DFT results

[r2SCAN] Zn3Sc2N4 (P63/mmc), neutral N vacancy, N-rich: defect formation energy = 0.57 eV
[r2SCAN] Cd₃O₅Si (P4/nmm), neutral O-site vacancy, O-rich limit: defect formation energy = 2.91 eV
[r2SCAN] ordered Hf₀.₅Ti₀.₅O₂ (I4₁/amd), neutral O-site vacancy, O-rich limit: defect formation energy = 6.23 eV
[r²SCAN+rVV10] tungstenite (S₂W) (P6₃/mmc), neutral S-site vacancy, S-rich limit: defect formation energy = 3.25 eV
[r2SCAN] LaO₉P₃ (C222₁), neutral La-site vacancy, La-rich limit: defect formation energy = 17.02 eV
[r2SCAN] CaN₂Ti (I4̄2d), neutral N-site vacancy, N-rich limit: defect formation energy = 4.12 eV
[r2SCAN] Bi₂HgO₂SSe (Pmm2), neutral Bi-site vacancy, Bi-rich limit: defect formation energy = 2.89 eV
[r2SCAN] Ca₃NaS₃Si (P4̄2m), neutral S-site vacancy, S-rich limit: defect formation energy = 5.07 eV